At the harmonic transition-state theory on optB88-vdW//rev-vdW-DF2 level, the elementary step N2O* → NO* + N* on (CH3)3CN-covered Mo(110) with 2.9 preadsorbed (CH3)3CN per nm² (lateral cell area: 1.75 nm²) (remark: the same calculation in rev-vdW-DF2 missed its lab check on clean surfaces' barriers; an adsorbed state may be short-lived; it may split as it lands) shows a log10 of the forward rate constant in s⁻¹ at 200 °C of 13.0, a log10 of the forward rate constant in s⁻¹ at 300 °C of 13.0 and a log10 of the forward rate constant in s⁻¹ at 400 °C of 13.0.

At the HSE06 ΔSCF on r2SCAN+rVV10 geometries level, a C atom (bonded to H and 2 C; one of 3 alike) of intact adsorbed pyridine on Si(111) surface with each outermost Si atom capped by one F atom (coverage 0.87 × 10¹⁴ cm⁻²) (remark: not checked against measurements; an idealized termination; less sure, as electrons probably drifted into a level that the hole pulls down) shows a C 1s core-electron binding-energy shift relative to C bonded to H and 2 C in pyridine vapor, mean over 3 such atoms of 1.17 eV.

According to LAK on r2SCAN geometries, an H atom (neighbours Zn at 1.61 Å (which has 3 O), Ga at 1.76 Å (4 O); nearest O at 2.36 and 2.46 Å) at interstitial H (charge -1; as H on metal; nearest metals Zn at 1.6 Å, Ga at 1.8 Å, Zn at 2.9 Å, Ga at 3.0 Å and Ga at 3.3 Å) in amorphous oxide with a metal composition of In:Ga:Zn = 1:1:2 (remark: such values missed their lab check, which had only other elements; a learned potential made the glass; usually not the lowest form at this charge; includes a lasting rearrangement of the glass) has a ²H C_Q of 0.089 MHz and an EFG tensor asymmetry of 0.13.

At the r2SCAN+rVV10 level, a Cl atom (in Cl5W; bonded to W, and to Zr of the surface; one of 2 alike) of reacted WCl6 (split into Cl5W (on O and Zr) and Cl (on Zr)) on bare, unpassivated (-111) surface of the monoclinic polymorph of ZrO2 (coverage 0.75 × 10¹⁴ cm⁻²) (remark: other products may be lower) shows a length of the Cl–W bond of 2.38 angstrom, a length of the Cl-Zr bond to the substrate of 2.98 angstrom and a z coordinate relative to the highest non-hydrogen atom of the slab without adsorbate of 1.7 angstrom.

At the rev-vdW-DF2 level, the transfer of one hydrogen atom from H2O* to the surface, leaving OH*, on Ir(211) initially covered with 1.6 Cp rings/nm² (lateral cell area: 1.82 nm²) (remark: this method missed its lab check on clean surfaces' barriers; the clean surface's cell may differ in width) shows a transition-state destabilization relative to the clean surface, both energies referenced to the gas (positive = less stable) of 0.03 eV.

At the harmonic transition-state theory on RPBE//rev-vdW-DF2 level, the reaction acac* + H2O* → Hacac* + OH* on Cu(111) (Hacac: acetylacetone (enol), acac: acetylacetonate) shows a log10 of the reverse reaction rate per site in s⁻¹ at unit coverages and 300 °C of 10.2.

According to DD-r2SCAN + one-dimensional multiphonon theory with HSE06 coupling, the O-H pair (O_N–H_i) in wurtzite AlN [P63mc] (spin-polarized, total moment 1 μB at charge state +1 and 0 μB at charge state 0) (remark: one charge is never the lowest (negative U); other routes probably dominate; such values missed their lab check badly, and real capture can be far faster) has a direct multiphonon electron capture cross-section at 300 K, charge state +1 of 2.2e-23 cm².

At the DFT-HSE06 level, near-interface V_Si in a SiO2/Si0.75Ge0.25(110) stack (Si0.75Ge0.25 strained to Si) (0.8 Å into Si0.75Ge0.25 from interface 1, local environment 1 O + 3 Si) (remark: one site in one model) shows a net spin magnetic moment in charge state +1 of 1 μB, a d_min(O-Si) across the vacancy, q = +1 of 1.63 angstrom and a Hirshfeld spin population of the most spin-polarized atom, Si, charge state +1 of 0.55 μB.

According to PBEsol on HSE06 geometries, the Ca-Li pair (Ca_Ga–Li_Ga) in monoclinic Ga2O3 (charge -2, spin 1/2, on the Ga site with 4 O at a mean 1.84 Å and the Ga site with 6 O at a mean 2.00 Å, about C1 symmetry, nucleus: Ca with 6 O at 2.15 to 2.36 Å, part of the defect, 2.28 Å from the atom with the most spin) (remark: the isotropic part lacks core polarization) has an isotropic ⁴³Ca hyperfine coupling a of 3.10 MHz and an anisotropic ⁴³Ca hyperfine constant b (A∥ = a + 2b) of 0.13 MHz.

According to DFT-PBEsol, the band of the symmetric N-H stretch of weakly hydrogen-bonded NH2 bonded to Hf and Si (the higher in wavenumber of 2 such; one mode per cell) at the reacting site before the step N-HfCl(NH2)2* + NH3 → N-Hf(NH2)3* + HCl (earlier: HfCl4 binds at N-H and loses Cl as HCl, then NH3 replaces the grafted group's Cl with NH2, releasing HCl (twice)) on β-Si3N4(0001) with NH2 and NH coverages of 6.0 and 6.0 nm⁻² (A_cell = 1.5 nm²) has an average bond length for the stretching mode of 1.022 angstrom.

According to r2SCAN+rVV10//rev-vdW-DF2, the formation of CH3O* and H* from CH3OH* on the Rh(111) slab with EtCp preadsorbed at a surface density of 1.9 nm⁻² (lateral cell area: 1.57 nm²) (remark: not checked against measurements; the slab's lower magnetic state isn't used) has a ΔE_rxn (species adsorbed separately) of -0.25 eV.

At the DFT-r2SCAN level, Ge migration by the vacancy mechanism in Ta [Im-3m] (path: the lowest for long-range travel, on Ta's site, paired with a vacancy of Ta) (remark: the same calculation in PBEsol missed its lab check) shows a migration volume (positive if pressure raises the barrier) of 0.4 Å^3, a lowest slope of migration energy vs. tensile biaxial strain in the (110) plane among hop orientations of -44 meV/%, a rate of change of the diffusion barrier with equibiaxial tensile strain in the (110) plane, highest value over orientations of 46 meV/%, a minimum strain derivative of the migration barrier over orientations, uniaxial stress along [100] (tensile strain positive) of -5 meV/% and a largest (most positive) strain coefficient of the migration energy among orientations, under uniaxial tension along [100] of 6 meV/%.

According to r2SCAN molecular dynamics, a primary As recoil in AlAs [F-43m] (single 32.6 eV recoil event in a 144-atom cell at 0 K, 4-fold Al coordination, launched ~3° from [110] and 33° from the vector to a bonded neighbour, initial line of flight passing 0.2 Å from the As atom 4.0 Å ahead) has a recoil atom kinetic energy after 59.97 fs of 3.21 eV, a recoil atom kinetic energy after 89.89 fs of 1.55 eV, a recoil atom kinetic energy after 134.5 fs of 0.90 eV, a recoil atom kinetic energy after 202.79 fs of 0.73 eV, a recoil atom kinetic energy after 302.63 fs of 1.02 eV and a recoil atom kinetic energy after 452.71 fs of 0.46 eV.

At the RPBE//rev-vdW-DF2 level, atomic O adsorbed on Ru(10-15) precovered with 0.6 cymene per nm² (1.69 nm² cell, cymene: p-cymene) (remark: the same calculation in rev-vdW-DF2 missed its lab check on clean surfaces; the search may have missed a lower arrangement of the layer; the clean surface's cell may differ in width) shows a change in adsorption energy relative to the clean surface (positive = weaker binding) of -0.08 eV.

According to DD-PBE0, interstitial O in amorphous In-Ga-Zn oxide (In:Ga:Zn = 2:1:1) (at a site where it rests at charge 0 as a peroxide ion, with O bonded to In at 2.12 Å, In at 2.22 Å, and O bonded to Zn at 2.01 Å, In at 2.16 Å) (remark: a learned potential made the glass; not checked against measurements, and a related check on crystals missed; a single hole may be bound too weakly; one site in one model) has an effective electron correlation energy (U) of -0.81 eV.

At the DFT-HSE06 level, B occupying a lattice site of Si with additional H near the interface between a film of SiO2 and its Si(001) substrate (distance from interface 1 into the Si: 0.6 Å) (remark: one site in one model; shallow levels aren't counted) shows an equilibrium charge state for any Fermi level position in the Si gap of 0.00 e.